Within r2SCAN, K2HgBr4 (space group Fd-3m) is found to have a mean sound velocity (Debye average) of 1.17 km/s, a highest acoustic velocity v_max over all propagation directions of 2.47 km/s, a minimum acoustic velocity v_min over all propagation directions of 1.01 km/s, a characteristic acoustic impedance of the polycrystalline material of 9.2 MRayl and an amorphous limit of the lattice thermal conductivity at 300 K from the Cahill model of 0.22 W m-1 K-1.
Within r2SCAN, intermetallic Mg₃Sn (space group Pm-3m, no. 221) (remark: metallic, and in good metals electrons carry most of the heat) is found to have a mean sound velocity (Debye average) of 3.11 km/s, a highest acoustic velocity v_max over all propagation directions of 5.12 km/s, a minimum acoustic velocity v_min over all propagation directions of 2.63 km/s, a characteristic acoustic impedance of the polycrystalline material of 17.6 MRayl and an amorphous limit of the lattice thermal conductivity at 300 K from the Cahill model of 0.69 W m-1 K-1.
Within PBE, the calcium europium platinum phosphide Ca₂EuPt₃P₃ (space group P-62m, no. 189) (remark: metallic, and in good metals electrons carry most of the heat) is found to have a mean sound velocity (Debye average) of 2.35 km/s, a highest acoustic velocity v_max over all propagation directions of 4.80 km/s, a minimum acoustic velocity v_min over all propagation directions of 2.03 km/s, a characteristic acoustic impedance of the polycrystalline material of 34.1 MRayl and an amorphous limit of the lattice thermal conductivity at 300 K from the Cahill model of 0.59 W m-1 K-1.
NaAl(CO₃)₂ (space group R-3, no. 148) was studied in r2SCAN, where its mean sound velocity (Debye average) equals 4.31 km/s, its highest acoustic velocity v_max over all propagation directions equals 9.37 km/s, its minimum acoustic velocity v_min over all propagation directions equals 2.94 km/s, its characteristic acoustic impedance of the polycrystalline material equals 20.9 MRayl and its amorphous limit of the lattice thermal conductivity at 300 K from the Cahill model equals 1.47 W m-1 K-1.
the cesium potassium antimonide Cs₂KSb (space group F-43m, no. 216) was studied in r2SCAN+rVV10, where its mean sound velocity (Debye average) equals 1.49 km/s, its highest acoustic velocity v_max over all propagation directions equals 2.71 km/s, its minimum acoustic velocity v_min over all propagation directions equals 1.00 km/s, its characteristic acoustic impedance of the polycrystalline material equals 10.1 MRayl and its amorphous limit of the lattice thermal conductivity at 300 K from the Cahill model equals 0.23 W m-1 K-1.
Within r2SCAN+rVV10, intermetallic Cs₂HgPb (space group Cmcm, no. 63) is found to have a mean sound velocity (Debye average) of 0.89 km/s, a highest acoustic velocity v_max over all propagation directions of 2.03 km/s, a minimum acoustic velocity v_min over all propagation directions of 0.41 km/s, a characteristic acoustic impedance of the polycrystalline material of 10.4 MRayl and an amorphous limit of the lattice thermal conductivity at 300 K from the Cahill model of 0.15 W m-1 K-1.
Within r2SCAN+rVV10, W2KrTe4 (space group P-3m1) is found to have a mean sound velocity (Debye average) of 1.39 km/s, a highest acoustic velocity v_max over all propagation directions of 3.74 km/s, a minimum acoustic velocity v_min over all propagation directions of 0.82 km/s, a characteristic acoustic impedance of the polycrystalline material of 21.1 MRayl and an amorphous limit of the lattice thermal conductivity at 300 K from the Cahill model of 0.33 W m-1 K-1.
Within r2SCAN+rVV10, SrZnOSe (space group P6₃mc, no. 186) is found to have a mean sound velocity (Debye average) of 2.80 km/s, a highest acoustic velocity v_max over all propagation directions of 4.81 km/s, a minimum acoustic velocity v_min over all propagation directions of 2.44 km/s, a characteristic acoustic impedance of the polycrystalline material of 23.4 MRayl and an amorphous limit of the lattice thermal conductivity at 300 K from the Cahill model of 0.67 W m-1 K-1.
the titanium nickel phosphide TiNiP (space group Pnma, no. 62) was studied in r2SCAN+rVV10 (remark: metallic, and in good metals electrons carry most of the heat), where its mean sound velocity (Debye average) equals 4.65 km/s, its highest acoustic velocity v_max over all propagation directions equals 7.85 km/s, its minimum acoustic velocity v_min over all propagation directions equals 3.86 km/s, its characteristic acoustic impedance of the polycrystalline material equals 47.0 MRayl and its amorphous limit of the lattice thermal conductivity at 300 K from the Cahill model equals 1.31 W m-1 K-1.
the sodium lanthanum gold germanide NaLaAu₂Ge₂ (space group P-3m1, no. 164) was studied in PBE (remark: metallic, and in good metals electrons carry most of the heat), where its mean sound velocity (Debye average) equals 2.11 km/s, its highest acoustic velocity v_max over all propagation directions equals 4.00 km/s, its minimum acoustic velocity v_min over all propagation directions equals 1.64 km/s, its characteristic acoustic impedance of the polycrystalline material equals 31.0 MRayl and its amorphous limit of the lattice thermal conductivity at 300 K from the Cahill model equals 0.50 W m-1 K-1.
Within r2SCAN, Mg₃SiTe (space group P4/nmm, no. 129) is found to have a mean sound velocity (Debye average) of 2.42 km/s, a highest acoustic velocity v_max over all propagation directions of 5.45 km/s, a minimum acoustic velocity v_min over all propagation directions of 1.81 km/s, a characteristic acoustic impedance of the polycrystalline material of 11.2 MRayl and an amorphous limit of the lattice thermal conductivity at 300 K from the Cahill model of 0.53 W m-1 K-1.
Ni3Be (space group P4/mmm) was studied in r2SCAN (remark: metallic, and in good metals electrons carry most of the heat), where its mean sound velocity (Debye average) equals 4.08 km/s, its highest acoustic velocity v_max over all propagation directions equals 7.08 km/s, its minimum acoustic velocity v_min over all propagation directions equals 2.83 km/s, its characteristic acoustic impedance of the polycrystalline material equals 53.2 MRayl and its amorphous limit of the lattice thermal conductivity at 300 K from the Cahill model equals 1.38 W m-1 K-1.